First-principles data

According to r2SCAN, Pd7InSe2 (I4/mmm) has a mean Bader effective charge Q_B of Pd of -0.07 e, a mean Bader effective charge Q_B of In of 0.86 e and a mean Bader effective charge Q_B of Se of -0.18 e.
According to HSE06, VRhMnSe₄ (No. 1) has a calculated VBM–CBM gap of 0.95 eV.
According to r²SCAN+U, Cu3CoO6 (Cmmm) has a Pugh's ratio B/G of 2.72, a speed of sound (longitudinal) of 6.81 km s⁻¹, a transverse sound velocity of 3.38 km s⁻¹, an average acoustic velocity of 3.80 km s⁻¹, a T_D of 529 K and a minimum lattice thermal conductivity of 1.7 W m⁻¹ K⁻¹.
At the r2SCAN level, Hf₃Sc₅N₈ (No. 166) shows a mean Sc Bader volume of 8.8 Å3, a mean Hf Bader volume of 10.8 Å3 and a mean N Bader volume of 13.3 Å3.